| Crystal | Space group | Method | Result |
|---|---|---|---|
| Mg2InTi3S8 | R-3m | HSE06 | theoretical band gap Eg 1.6 eV |
| PbBiO₂F | P3m1 | r2SCAN+rVV10 shifted to the HSE06 gap | direct optical absorption onset E_onset at 1 μm⁻¹ 3.55 eV; theoretical absorption edge offset above Eg 0.42 eV; direct optical absorption onset E_onset at 10 μm⁻¹ 4.08 eV; direct absorption coefficient at 589 nm 0.00 per μm; photovoltaic efficiency limit of a 0.5 μm film from direct optical transitions 0.9 % |
| Cs₂RbSnSb₂ | Ibam | r2SCAN+rVV10 | Sn 5p PDOS per atom integrated over occupied states 2.3; Sb 5s PDOS per atom integrated over occupied states 1.7; barycentre of the filled part of the Sb 5s band referenced to the Fermi energy -8.92 eV; Sb 5p PDOS per atom integrated over occupied states 4.1; barycentre of the filled part of the Sb 5p band referenced to the Fermi energy -2.00 eV |
| Li₃Pb₂US₆ | C2/m | r²SCAN | ΔEf -1.3 eV per atom |